{"formula": "Co2NiAgAl4", "sg": "Cmmm, no. 65", "xc": "GGA-PBEsol", "remark": "without LO-TO splitting", "maximum zone-center phonon frequency (no LO-TO splitting) [cm-1]": 380}
{"formula": "minium (Pb3O4)", "case": "cadmium-on-lead substitution (Cd_{Pb}) (6-fold site), 1 in 12", "xc": "r²SCAN", "substitution energy E_sub [eV]": 2.09}
{"formula": "Ti3NbN", "sg": "R-3m, no. 166", "case": "tungsten-on-niobium substitution (W_{Nb}), 1 in 7", "xc": "r2SCAN+SOC", "average DOS within approximately ±0.4 eV of the Fermi level [states/eV per atom]": 0.592}
{"formula": "In3S4", "sg": "I41/amd, no. 141", "case": "lead-on-indium substitution (Pb_{In}) (6-fold site), 1 in 12", "xc": "r²SCAN", "substitution energy E_sub [eV]": -0.12}